Relaxed structures from a DFT study of O on C's site at the Si core of the basal 90° Shockley partial in SiC (P63mc)

They can include metastable forms and reference structures, such as a clean host or a free molecule. Learned potentials proposed many of the starting structures, and made any amorphous part.

The defect in the dipole's cell (C447OSi448, charge -1, net moment 1 μB), relaxed in r2SCAN:
896
Lattice="19.5304 -20.1947 -1.4829 17.7455 20.1947 1.5496 0 0 12.3107" pbc="T T T"
C 7.014 -2.981 -0.082
Si 5.337 -2.254 -0.096
C 19.108 -17.969 -0.003
Si 20.904 -17.344 -0.014
C 15.685 -15.434 0.016
C 20.987 -15.45 0.004
Si 17.46 -14.806 0.014
Si 22.778 -14.823 0.004
C 17.499 -12.912 0.025
C 22.817 -12.918 0.025
Si 15.735 -12.282 0.028
Si 21.043 -12.284 0.026
Si 26.391 -12.307 0.045
C 10.43 -10.423 0.028
C 15.736 -10.4 0.039
C 21.054 -10.389 0.039
C 26.401 -10.389 0.049
Si 13.962 -9.784 0.039
Si 19.273 -9.759 0.041
Si 24.622 -9.738 0.044
C 8.649 -7.956 0.005
Si 10.421 -7.362 0.038
C 31.817 -5.309 0.047
Si 6.937 -4.855 -0.031
C 33.741 -2.808 0.029
Si 31.969 -2.152 0.024
C 13.941 -7.904 0.052
C 19.251 -7.863 0.054
C 24.62 -7.821 0.052
C 29.975 -7.815 0.055
Si 15.696 -7.261 0.057
Si 21.023 -7.226 0.054
Si 26.404 -7.161 0.053
C 10.413 -5.511 0.06
C 15.643 -5.376 0.076
C 20.967 -5.337 0.064
C 26.391 -5.238 0.057
Si 12.139 -4.822 0.08
Si 17.391 -4.727 0.074
Si 22.738 -4.684 0.062
Si 28.188 -4.551 0.052
C 12.083 -2.935 0.124
C 17.273 -2.835 0.088
C 22.613 -2.795 0.068
C 28.194 -2.541 0.052
Si 15.479 -2.219 0.107
Si 20.787 -2.182 0.075
Si 26.194 -2.039 0.063
C 15.247 -0.333 0.132
C 20.551 -0.301 0.079
C 25.763 -0.214 0.099
Si 18.757 0.323 0.09
Si 24.007 0.367 0.089
Si 10.321 -2.409 0.153
Si 13.424 0.279 0.186
C 9.896 -0.575 0.45
C 8.31 -0.559 1.103
Si 7.892 -2.393 1.443
C 2.938 -0.318 1.432
Si 4.763 0.294 1.377
C 4.941 2.186 1.44
Si 6.78 2.77 1.443
Si 18.249 -17.332 1.539
C 23.66 -15.468 1.539
C 18.332 -15.441 1.549
Si 20.112 -14.81 1.546
Si 7.769 -7.355 1.538
C 7.781 -5.497 1.522
C 4.442 -2.876 1.455
Si 2.719 -2.214 1.465
Si 36.691 0.334 1.539
C 6.822 4.68 1.497
Si 10.43 10.447 1.544
C 15.803 12.311 1.538
C 21.102 12.282 1.537
Si 17.587 12.932 1.534
Si 22.874 12.884 1.536
Si 12.244 12.982 1.538
C 17.649 14.825 1.519
C 22.911 14.762 1.516
Si 14.104 15.488 1.523
Si 19.44 15.452 1.511
C 19.561 17.349 1.484
Si 17.818 17.996 1.494
Si 14.831 -14.784 1.559
C 14.858 -12.899 1.566
C 20.154 -12.911 1.562
C 25.491 -12.94 1.577
Si 13.09 -12.281 1.566
Si 18.383 -12.284 1.565
Si 23.715 -12.289 1.569
C 13.089 -10.411 1.574
C 18.39 -10.394 1.577
C 23.728 -10.383 1.58
Si 11.313 -9.814 1.57
Si 16.613 -9.767 1.58
Si 21.944 -9.749 1.58
Si 27.293 -9.736 1.59
C 11.303 -7.95 1.577
C 16.588 -7.877 1.594
C 21.93 -7.847 1.591
C 27.299 -7.807 1.592
Si 13.054 -7.302 1.592
Si 18.352 -7.242 1.595
Si 23.709 -7.199 1.592
Si 29.082 -7.158 1.593
C 13.019 -5.427 1.615
C 18.293 -5.355 1.609
C 23.667 -5.304 1.599
C 29.098 -5.22 1.59
Si 9.544 -4.921 1.601
Si 14.752 -4.754 1.619
Si 20.053 -4.71 1.606
Si 30.927 -4.65 1.584
Si 25.447 -4.628 1.598
C 14.649 -2.86 1.645
C 19.928 -2.819 1.615
C 25.345 -2.738 1.603
C 31.003 -2.737 1.576
Si 18.122 -2.2 1.626
Si 34.678 -2.184 1.563
Si 23.476 -2.144 1.609
Si 29.22 -2.049 1.597
C 17.906 -0.315 1.635
C 23.17 -0.277 1.618
C 34.889 -0.291 1.551
Si 21.394 0.338 1.618
Si 31.454 0.379 1.598
Si 26.717 0.469 1.626
C 10.508 2.086 1.645
C 15.931 2.203 1.632
C 21.236 2.232 1.605
C 26.451 2.35 1.584
C 31.566 2.251 1.563
Si 12.301 2.771 1.639
Si 17.696 2.838 1.615
Si 22.98 2.874 1.598
Si 33.354 2.872 1.56
Si 28.171 2.983 1.558
C 12.235 4.675 1.597
C 17.61 4.728 1.592
C 22.916 4.761 1.583
C 28.183 4.845 1.566
Si 8.628 5.292 1.56
Si 14.019 5.334 1.593
Si 19.378 5.365 1.585
Si 24.664 5.421 1.58
Si 29.946 5.433 1.569
C 8.637 7.225 1.554
C 13.991 7.242 1.573
C 19.337 7.259 1.57
C 24.641 7.296 1.572
C 29.955 7.309 1.576
Si 12.204 7.869 1.567
Si 17.559 7.88 1.569
Si 22.87 7.889 1.569
Si 28.18 7.91 1.574
C 12.207 9.783 1.552
C 17.551 9.772 1.555
C 22.857 9.764 1.558
Si 15.778 10.409 1.552
Si 21.091 10.394 1.553
Si 26.399 10.373 1.565
C 9.559 -3.089 1.664
Si 12.867 -2.261 1.672
Si 16.099 0.309 1.66
C 12.573 -0.377 1.753
O 29.824 -0.298 1.78
Si 10.704 0.186 1.888
Si 7.494 0.208 2.752
C 5.623 -0.359 2.886
Si 6.937 -4.855 3.047
C 7.014 -2.981 2.996
Si 5.337 -2.254 2.982
Si 2.08 0.322 2.981
C 7.686 2.107 2.971
C 2.246 2.214 3.001
Si 4.059 2.829 2.988
Si 5.932 5.337 3.037
Si 22.074 15.421 3.046
C 16.903 17.364 3.038
C 19.111 -17.969 3.074
Si 20.906 -17.343 3.063
C 15.696 -15.425 3.094
C 20.988 -15.449 3.081
Si 17.465 -14.801 3.092
Si 22.779 -14.823 3.082
C 17.502 -12.908 3.103
C 22.818 -12.917 3.103
Si 15.737 -12.279 3.106
Si 21.044 -12.283 3.103
Si 26.391 -12.307 3.123
C 10.429 -10.422 3.105
C 15.737 -10.399 3.116
C 21.054 -10.388 3.116
C 26.401 -10.389 3.126
Si 13.963 -9.784 3.116
Si 19.273 -9.759 3.119
Si 24.622 -9.738 3.122
C 8.649 -7.955 3.083
C 13.941 -7.903 3.129
C 19.251 -7.863 3.131
C 24.619 -7.822 3.129
C 29.975 -7.815 3.132
Si 10.421 -7.361 3.115
Si 15.696 -7.261 3.135
Si 21.023 -7.226 3.132
Si 26.403 -7.162 3.132
C 10.413 -5.511 3.138
C 20.967 -5.337 3.142
C 31.818 -5.308 3.121
C 26.39 -5.239 3.135
Si 22.738 -4.685 3.141
Si 28.186 -4.553 3.129
C 22.613 -2.796 3.148
C 33.75 -2.812 3.106
C 28.189 -2.555 3.123
Si 31.985 -2.148 3.122
Si 26.196 -2.041 3.144
C 32.273 -0.264 3.107
Si 34.061 0.349 3.099
Si 24.027 0.363 3.146
C 34.212 2.239 3.096
C 23.86 2.258 3.131
C 29.022 2.366 3.095
Si 9.544 2.695 3.137
Si 20.351 2.851 3.143
Si 25.579 2.938 3.121
Si 30.764 2.93 3.115
C 9.528 4.63 3.116
C 14.932 4.712 3.136
C 20.27 4.739 3.126
C 25.547 4.814 3.111
C 30.815 4.806 3.108
Si 11.32 5.3 3.128
Si 16.708 5.354 3.128
Si 22.029 5.378 3.12
Si 27.302 5.447 3.105
C 11.31 7.225 3.107
C 16.67 7.254 3.111
C 21.994 7.267 3.109
C 27.295 7.315 3.109
Si 9.532 7.873 3.093
Si 14.885 7.875 3.109
Si 20.22 7.882 3.107
Si 25.521 7.903 3.109
C 9.538 9.796 3.083
C 14.882 9.775 3.093
C 20.208 9.767 3.094
C 25.513 9.767 3.104
Si 13.106 10.421 3.089
Si 18.44 10.403 3.091
Si 23.74 10.381 3.095
C 13.129 12.333 3.078
C 18.46 12.299 3.075
C 23.741 12.256 3.08
Si 14.923 12.947 3.075
Si 20.237 12.917 3.072
C 14.982 14.843 3.062
C 20.293 14.807 3.053
Si 16.784 15.466 3.056
C 15.643 -5.376 3.153
Si 12.139 -4.821 3.158
Si 17.391 -4.727 3.152
C 12.083 -2.935 3.202
C 17.273 -2.835 3.166
Si 10.321 -2.409 3.231
Si 15.479 -2.219 3.185
Si 20.787 -2.183 3.154
C 15.247 -0.333 3.21
C 20.552 -0.302 3.159
C 25.789 -0.218 3.152
Si 18.757 0.323 3.17
Si 28.718 0.525 3.207
C 13.24 2.172 3.189
C 18.595 2.217 3.155
Si 15.015 2.819 3.168
Si 13.424 0.279 3.264
C 9.896 -0.575 3.527
C 8.309 -0.559 4.181
C 4.442 -2.876 4.533
Si 7.892 -2.393 4.521
Si 2.719 -2.214 4.543
C 2.937 -0.317 4.51
Si 4.763 0.294 4.455
C 4.941 2.186 4.518
Si 6.779 2.771 4.521
Si 18.252 -17.332 4.618
C 23.66 -15.468 4.617
C 18.335 -15.44 4.627
Si 14.834 -14.779 4.635
Si 20.114 -14.81 4.624
C 14.86 -12.895 4.643
C 20.155 -12.911 4.64
Si 13.091 -12.278 4.644
Si 18.385 -12.282 4.643
Si 23.715 -12.289 4.646
Si 11.313 -9.813 4.647
Si 7.768 -7.355 4.616
C 7.781 -5.497 4.6
Si 34.683 -2.185 4.643
C 34.904 -0.293 4.631
C 29.695 -0.194 4.633
Si 36.698 0.334 4.618
C 31.603 2.274 4.643
Si 33.367 2.882 4.641
Si 28.164 3 4.646
C 6.822 4.68 4.574
C 28.182 4.858 4.641
Si 8.628 5.292 4.638
Si 29.947 5.44 4.648
C 8.637 7.225 4.631
C 19.337 7.259 4.648
C 24.643 7.293 4.646
Si 12.204 7.869 4.644
Si 17.559 7.88 4.647
Si 22.871 7.888 4.645
Si 28.179 7.911 4.65
C 12.207 9.783 4.629
C 17.551 9.772 4.632
C 22.857 9.763 4.635
Si 10.431 10.447 4.622
Si 15.778 10.409 4.629
Si 21.091 10.394 4.63
Si 26.398 10.374 4.642
C 15.803 12.311 4.615
C 21.102 12.282 4.614
Si 17.587 12.932 4.612
Si 22.874 12.884 4.614
Si 12.245 12.982 4.614
C 17.65 14.824 4.596
C 22.911 14.762 4.593
Si 14.107 15.487 4.601
Si 19.44 15.451 4.588
C 19.562 17.349 4.561
Si 17.819 17.996 4.572
C 18.017 19.892 4.556
C 25.491 -12.94 4.655
C 13.089 -10.409 4.652
C 18.39 -10.393 4.656
C 23.728 -10.384 4.657
Si 16.614 -9.766 4.658
Si 21.944 -9.75 4.658
Si 27.293 -9.737 4.668
C 11.302 -7.949 4.655
C 16.588 -7.876 4.671
C 21.929 -7.847 4.668
C 27.299 -7.809 4.669
Si 13.054 -7.302 4.67
Si 18.352 -7.242 4.673
Si 23.709 -7.2 4.67
Si 29.081 -7.157 4.67
C 13.019 -5.427 4.692
C 18.293 -5.355 4.687
C 23.666 -5.305 4.677
C 29.098 -5.222 4.666
Si 9.544 -4.921 4.678
Si 14.752 -4.754 4.697
Si 20.053 -4.711 4.684
Si 30.933 -4.653 4.664
Si 25.447 -4.63 4.677
C 9.559 -3.089 4.742
C 14.649 -2.86 4.723
C 19.928 -2.82 4.693
C 31.018 -2.759 4.657
C 25.347 -2.742 4.682
Si 12.867 -2.261 4.75
Si 18.122 -2.2 4.704
Si 23.482 -2.144 4.685
Si 29.229 -2.026 4.669
C 17.906 -0.316 4.713
C 23.191 -0.275 4.69
Si 16.099 0.309 4.738
Si 21.405 0.338 4.693
Si 31.441 0.385 4.65
Si 26.646 0.516 4.707
C 10.508 2.086 4.723
C 15.931 2.203 4.709
C 21.241 2.231 4.68
C 26.427 2.387 4.667
Si 12.301 2.771 4.717
Si 17.695 2.838 4.692
Si 22.987 2.87 4.671
C 12.235 4.675 4.675
C 17.61 4.728 4.67
C 22.918 4.759 4.659
Si 14.019 5.334 4.671
Si 19.377 5.365 4.663
Si 24.667 5.416 4.651
C 13.991 7.242 4.65
C 29.956 7.314 4.653
C 12.573 -0.377 4.831
Si 10.704 0.186 4.965
Si 7.493 0.208 5.83
C 5.622 -0.359 5.964
C 7.686 2.107 6.049
Si 20.906 -17.343 6.142
Si 6.937 -4.855 6.125
C 7.014 -2.981 6.073
Si 5.337 -2.254 6.059
Si 2.08 0.322 6.061
Si 28.809 0.532 6.15
C 2.246 2.215 6.079
Si 4.059 2.829 6.066
Si 5.932 5.337 6.115
Si 20.237 12.917 6.15
C 14.983 14.841 6.14
C 20.293 14.807 6.131
Si 22.074 15.421 6.124
Si 16.785 15.465 6.134
C 16.908 17.362 6.116
C 19.112 -17.969 6.154
C 15.696 -15.424 6.171
C 20.988 -15.449 6.16
Si 17.465 -14.801 6.169
Si 22.779 -14.823 6.16
C 17.503 -12.907 6.18
C 22.818 -12.918 6.181
Si 15.737 -12.278 6.184
Si 21.044 -12.283 6.182
Si 26.391 -12.307 6.2
C 10.429 -10.42 6.183
C 15.737 -10.398 6.194
C 21.054 -10.388 6.194
C 26.401 -10.39 6.204
Si 13.962 -9.783 6.194
Si 19.273 -9.758 6.197
Si 24.621 -9.739 6.2
C 8.649 -7.955 6.16
C 13.941 -7.903 6.207
C 19.251 -7.863 6.209
C 24.618 -7.824 6.207
C 29.975 -7.817 6.21
Si 10.421 -7.362 6.193
Si 15.696 -7.261 6.213
Si 21.023 -7.226 6.21
Si 26.402 -7.164 6.209
C 10.413 -5.511 6.216
C 15.643 -5.377 6.231
C 20.967 -5.337 6.22
C 31.821 -5.317 6.201
C 26.387 -5.247 6.213
Si 12.139 -4.822 6.235
Si 17.391 -4.727 6.229
Si 22.738 -4.685 6.218
Si 28.183 -4.554 6.206
C 17.273 -2.835 6.244
C 22.615 -2.796 6.224
C 33.754 -2.814 6.184
C 28.178 -2.587 6.197
Si 20.789 -2.183 6.23
Si 31.986 -2.144 6.191
Si 26.211 -2.048 6.22
C 20.557 -0.302 6.234
C 32.287 -0.265 6.174
C 25.8 -0.219 6.247
Si 18.76 0.323 6.246
Si 34.061 0.348 6.173
Si 24.033 0.363 6.23
C 18.596 2.216 6.231
C 34.22 2.24 6.175
C 23.857 2.258 6.211
C 29.018 2.401 6.175
Si 9.544 2.695 6.215
Si 15.015 2.819 6.245
Si 20.352 2.85 6.218
Si 30.767 2.937 6.181
Si 25.569 2.953 6.203
C 9.528 4.63 6.194
C 14.932 4.712 6.214
C 20.271 4.739 6.202
C 25.543 4.826 6.193
C 30.819 4.816 6.185
Si 11.32 5.3 6.205
Si 16.708 5.354 6.206
Si 22.03 5.378 6.196
Si 27.3 5.455 6.182
C 11.31 7.225 6.185
C 16.67 7.254 6.189
C 21.994 7.267 6.185
C 27.295 7.321 6.187
Si 9.532 7.872 6.171
Si 14.885 7.875 6.186
Si 20.22 7.882 6.184
Si 25.52 7.905 6.184
C 9.538 9.796 6.16
C 14.883 9.775 6.171
C 20.208 9.767 6.172
C 25.512 9.769 6.18
Si 13.106 10.421 6.166
Si 18.44 10.403 6.168
Si 23.739 10.381 6.172
C 13.129 12.333 6.154
C 18.46 12.299 6.153
C 23.741 12.257 6.157
Si 14.923 12.946 6.153
C 12.083 -2.935 6.28
Si 10.321 -2.409 6.308
Si 15.479 -2.219 6.262
C 15.247 -0.334 6.288
Si 13.424 0.279 6.341
C 13.241 2.172 6.267
C 9.896 -0.575 6.605
C 8.309 -0.559 7.258
Si 4.762 0.294 7.534
C 4.442 -2.876 7.611
Si 7.892 -2.393 7.599
Si 2.718 -2.213 7.621
C 2.936 -0.317 7.589
C 4.941 2.186 7.596
Si 6.779 2.771 7.598
C 19.563 17.349 7.64
C 18.018 19.892 7.637
Si 18.249 -17.333 7.695
C 23.66 -15.468 7.695
C 18.333 -15.441 7.705
Si 14.832 -14.781 7.711
Si 20.113 -14.81 7.702
C 14.859 -12.896 7.72
C 20.154 -12.911 7.718
C 25.491 -12.94 7.733
Si 13.091 -12.279 7.722
Si 18.384 -12.283 7.721
Si 23.714 -12.289 7.724
C 13.088 -10.41 7.731
C 18.39 -10.394 7.734
C 23.727 -10.384 7.735
Si 11.313 -9.813 7.725
Si 16.613 -9.767 7.736
Si 21.944 -9.75 7.736
Si 27.293 -9.737 7.745
C 11.302 -7.949 7.733
C 16.588 -7.876 7.75
C 21.929 -7.847 7.746
C 27.299 -7.811 7.747
Si 7.768 -7.355 7.694
Si 13.054 -7.302 7.748
Si 23.708 -7.201 7.747
Si 29.081 -7.158 7.748
C 7.781 -5.497 7.678
C 29.098 -5.228 7.743
Si 30.931 -4.654 7.739
C 31.017 -2.761 7.729
Si 34.682 -2.185 7.719
Si 29.225 -2.027 7.721
C 34.9 -0.292 7.713
C 29.699 -0.195 7.663
Si 36.694 0.334 7.698
Si 31.442 0.381 7.703
C 31.6 2.275 7.715
C 26.427 2.389 7.742
Si 22.98 2.873 7.746
Si 33.365 2.881 7.714
Si 28.162 3.013 7.71
C 6.822 4.68 7.652
C 17.611 4.728 7.747
C 22.916 4.761 7.736
C 28.179 4.869 7.72
Si 8.628 5.292 7.715
Si 14.019 5.334 7.748
Si 19.378 5.364 7.74
Si 24.662 5.428 7.727
Si 29.947 5.444 7.723
C 8.637 7.225 7.709
C 13.991 7.242 7.728
C 19.338 7.258 7.726
C 24.641 7.301 7.724
C 29.955 7.317 7.731
Si 12.204 7.869 7.722
Si 17.559 7.88 7.725
Si 22.869 7.891 7.723
Si 28.179 7.914 7.727
C 12.207 9.783 7.707
C 17.551 9.772 7.71
C 22.856 9.765 7.713
Si 10.431 10.447 7.699
Si 15.778 10.409 7.707
Si 21.09 10.395 7.708
Si 26.398 10.374 7.72
C 15.802 12.31 7.693
C 21.101 12.283 7.692
Si 17.587 12.931 7.69
Si 22.873 12.884 7.692
Si 12.245 12.979 7.693
C 17.65 14.824 7.674
C 22.911 14.762 7.671
Si 14.107 15.486 7.679
Si 19.44 15.451 7.666
Si 17.82 17.996 7.65
Si 18.352 -7.242 7.751
C 13.019 -5.427 7.77
C 18.294 -5.355 7.764
C 23.665 -5.305 7.754
Si 9.544 -4.921 7.756
Si 14.752 -4.754 7.775
Si 20.053 -4.71 7.761
Si 25.446 -4.631 7.753
C 9.559 -3.089 7.819
C 14.649 -2.86 7.801
C 19.928 -2.82 7.77
C 25.347 -2.74 7.759
Si 12.867 -2.261 7.827
Si 18.122 -2.2 7.781
Si 23.483 -2.145 7.762
C 17.907 -0.315 7.789
C 23.188 -0.276 7.768
Si 16.1 0.309 7.815
Si 21.403 0.338 7.77
Si 26.674 0.522 7.795
C 10.508 2.086 7.801
C 15.931 2.203 7.787
C 21.237 2.231 7.758
Si 12.301 2.771 7.794
Si 17.697 2.838 7.769
C 12.235 4.675 7.753
C 12.573 -0.377 7.908
Si 10.704 0.186 8.043
Si 7.494 0.208 8.907
C 5.623 -0.359 9.042
Si 5.337 -2.254 9.137
Si 2.077 0.322 9.14
Si 28.811 0.532 9.138
C 7.686 2.107 9.127
Si 4.058 2.829 9.144
C 19.106 -17.97 9.232
Si 20.903 -17.344 9.22
C 15.691 -15.428 9.248
C 20.987 -15.45 9.238
Si 17.462 -14.803 9.246
Si 22.778 -14.824 9.238
C 8.649 -7.956 9.238
Si 6.937 -4.855 9.202
C 7.014 -2.981 9.151
C 2.245 2.214 9.158
C 29.007 2.398 9.241
Si 30.762 2.935 9.249
Si 5.932 5.337 9.193
Si 9.532 7.872 9.249
C 9.538 9.795 9.238
C 14.883 9.774 9.249
C 20.208 9.767 9.249
Si 13.106 10.42 9.244
Si 18.44 10.403 9.246
C 13.129 12.331 9.233
C 18.46 12.299 9.231
C 23.74 12.257 9.235
Si 14.923 12.946 9.231
Si 20.237 12.917 9.228
C 14.982 14.84 9.219
C 20.293 14.807 9.209
Si 22.074 15.421 9.202
Si 16.784 15.465 9.212
C 16.907 17.362 9.195
C 17.501 -12.909 9.258
C 22.817 -12.918 9.259
Si 15.736 -12.281 9.261
Si 21.043 -12.284 9.259
Si 26.391 -12.307 9.278
C 10.429 -10.422 9.262
C 15.737 -10.4 9.273
C 21.054 -10.389 9.272
C 26.401 -10.39 9.282
Si 13.962 -9.784 9.272
Si 19.273 -9.759 9.275
Si 24.621 -9.74 9.277
C 13.941 -7.904 9.285
C 19.251 -7.863 9.287
C 24.618 -7.824 9.285
C 29.975 -7.817 9.289
Si 10.421 -7.362 9.271
Si 15.696 -7.261 9.291
Si 21.023 -7.226 9.287
Si 26.401 -7.165 9.286
C 10.413 -5.511 9.293
C 15.643 -5.377 9.309
C 20.967 -5.337 9.298
C 31.819 -5.316 9.279
C 26.386 -5.248 9.29
Si 12.139 -4.822 9.313
Si 17.391 -4.727 9.307
Si 22.738 -4.684 9.295
Si 28.181 -4.556 9.278
C 17.273 -2.835 9.321
C 22.614 -2.795 9.302
C 33.749 -2.813 9.261
C 28.175 -2.589 9.271
Si 15.479 -2.219 9.34
Si 20.789 -2.182 9.308
Si 26.211 -2.052 9.296
Si 31.98 -2.145 9.26
C 20.555 -0.301 9.311
C 32.263 -0.263 9.256
C 25.791 -0.216 9.316
Si 18.759 0.323 9.323
Si 34.046 0.348 9.25
Si 24.018 0.367 9.306
C 13.241 2.172 9.344
C 18.596 2.217 9.309
C 34.214 2.239 9.251
C 23.849 2.262 9.286
Si 9.544 2.695 9.293
Si 15.016 2.819 9.323
Si 20.352 2.851 9.297
Si 25.554 2.97 9.267
C 9.528 4.63 9.272
C 14.932 4.712 9.291
C 20.271 4.739 9.281
C 25.538 4.837 9.266
C 30.815 4.813 9.26
Si 11.32 5.301 9.283
Si 16.708 5.354 9.284
Si 22.031 5.379 9.275
Si 27.296 5.462 9.257
C 11.311 7.225 9.263
C 16.67 7.253 9.266
C 21.995 7.267 9.264
C 27.294 7.325 9.265
Si 14.885 7.875 9.264
Si 20.221 7.882 9.262
Si 25.518 7.906 9.264
C 25.511 9.77 9.259
Si 23.739 10.382 9.25
C 12.083 -2.935 9.357
Si 10.321 -2.409 9.386
C 15.247 -0.333 9.365
Si 13.424 0.279 9.419
C 9.896 -0.575 9.683
C 8.31 -0.559 10.336
Si 4.763 0.294 10.611
C 4.442 -2.876 10.689
Si 7.892 -2.393 10.676
Si 2.719 -2.213 10.698
C 2.937 -0.318 10.666
C 29.647 -0.198 10.724
C 4.941 2.186 10.674
Si 6.78 2.77 10.676
C 6.822 4.68 10.73
C 22.911 14.762 10.749
Si 19.439 15.452 10.744
C 19.561 17.349 10.718
Si 17.817 17.996 10.729
C 18.013 19.892 10.718
Si 18.244 -17.334 10.773
C 23.66 -15.468 10.772
C 18.329 -15.443 10.783
Si 14.827 -14.788 10.788
Si 20.111 -14.811 10.78
C 14.856 -12.902 10.799
C 20.153 -12.912 10.795
C 25.49 -12.94 10.81
Si 13.09 -12.281 10.8
Si 18.383 -12.284 10.799
Si 23.714 -12.289 10.802
C 13.088 -10.412 10.808
C 18.389 -10.395 10.811
C 23.728 -10.384 10.813
Si 11.313 -9.814 10.803
Si 16.613 -9.767 10.814
Si 21.944 -9.75 10.813
Si 27.293 -9.737 10.823
C 11.302 -7.95 10.811
C 16.588 -7.877 10.827
C 21.93 -7.847 10.824
C 27.299 -7.809 10.825
Si 7.769 -7.355 10.771
Si 13.054 -7.302 10.825
Si 18.352 -7.242 10.828
Si 23.709 -7.2 10.825
Si 29.081 -7.157 10.826
C 7.781 -5.498 10.755
C 13.019 -5.427 10.848
C 18.293 -5.355 10.842
C 23.667 -5.305 10.832
C 29.096 -5.221 10.822
Si 9.544 -4.921 10.834
Si 20.053 -4.71 10.839
Si 30.93 -4.653 10.814
Si 25.447 -4.631 10.829
C 19.928 -2.819 10.848
C 31.01 -2.759 10.803
C 25.348 -2.741 10.836
Si 34.675 -2.185 10.796
Si 23.479 -2.143 10.84
Si 29.219 -2.033 10.788
C 23.183 -0.273 10.849
C 34.88 -0.292 10.795
Si 21.399 0.339 10.849
Si 36.685 0.334 10.778
Si 31.403 0.387 10.776
C 21.238 2.232 10.838
C 31.591 2.269 10.787
C 26.394 2.419 10.809
Si 17.696 2.838 10.847
Si 22.982 2.874 10.829
Si 33.359 2.878 10.788
Si 28.145 3.015 10.77
C 12.235 4.675 10.83
C 17.611 4.728 10.825
C 22.917 4.761 10.816
C 28.174 4.868 10.794
Si 8.628 5.292 10.793
Si 14.019 5.334 10.826
Si 19.378 5.364 10.818
Si 24.665 5.421 10.812
Si 29.944 5.439 10.8
C 8.637 7.225 10.787
C 13.991 7.242 10.806
C 19.338 7.259 10.803
C 24.643 7.296 10.805
C 29.955 7.312 10.809
Si 12.204 7.869 10.8
Si 17.559 7.88 10.802
Si 22.87 7.889 10.802
Si 28.178 7.911 10.807
C 12.207 9.783 10.785
C 17.551 9.772 10.788
C 22.857 9.764 10.791
Si 10.43 10.447 10.778
Si 15.778 10.409 10.785
Si 21.091 10.394 10.786
Si 26.398 10.373 10.798
C 15.802 12.311 10.772
C 21.102 12.282 10.77
Si 17.587 12.932 10.768
Si 22.874 12.884 10.77
Si 12.245 12.979 10.77
C 17.649 14.825 10.753
Si 14.105 15.487 10.756
Si 14.752 -4.754 10.852
C 9.559 -3.089 10.897
C 14.649 -2.86 10.878
Si 12.867 -2.261 10.905
Si 18.122 -2.2 10.859
C 17.906 -0.315 10.867
Si 16.099 0.309 10.892
Si 26.54 0.553 10.864
C 10.508 2.086 10.878
C 15.931 2.203 10.865
Si 12.302 2.771 10.872
C 12.573 -0.377 10.986
Si 10.704 0.186 11.12
Si 7.494 0.208 11.985
Si 28.557 0.584 12.019
C 5.623 -0.359 12.119
Si 2.079 0.322 12.215
C 7.686 2.107 12.204
C 2.245 2.214 12.235
Si 4.059 2.829 12.222
C 32.201 -0.264 12.347
Si 34.029 0.35 12.333
C 34.202 2.237 12.33
C 28.997 2.378 12.303
Si 30.75 2.917 12.318
C 9.528 4.63 12.349
C 30.809 4.797 12.339
Si 5.932 5.337 12.27
Si 27.3 5.45 12.343
C 11.31 7.225 12.34
C 16.67 7.254 12.344
C 21.994 7.267 12.342
C 27.295 7.317 12.346
Si 9.532 7.872 12.326
Si 14.885 7.875 12.342
Si 20.22 7.882 12.34
Si 25.52 7.903 12.343
C 9.538 9.796 12.316
C 14.882 9.775 12.327
C 20.208 9.767 12.327
C 25.512 9.768 12.337
Si 13.106 10.421 12.322
Si 18.44 10.403 12.324
Si 23.74 10.381 12.328
C 13.129 12.333 12.312
C 18.46 12.3 12.309
C 23.741 12.256 12.313
Si 14.923 12.947 12.309
Si 20.237 12.917 12.305
C 14.981 14.842 12.297
C 20.293 14.807 12.286
Si 22.074 15.421 12.28
Si 16.783 15.466 12.289
C 16.902 17.364 12.273
C 13.241 2.172 12.422
C 18.595 2.217 12.387
C 23.852 2.262 12.373
Si 9.544 2.695 12.37
Si 15.015 2.819 12.401
Si 20.351 2.851 12.376
Si 25.567 2.953 12.368
C 14.932 4.712 12.369
C 20.271 4.739 12.359
C 25.543 4.824 12.357
Si 11.32 5.3 12.361
Si 16.708 5.354 12.361
Si 22.03 5.379 12.354
C 18.015 19.892 13.791
